DFT-r2SCAN predicts that Ca2Mg3Ga in R-3m has a volume of 25.7 Å³ per atom.
DFT-r2SCAN gives NbV5Cr6 in Immm a volume of 13.2 Å³ per atom.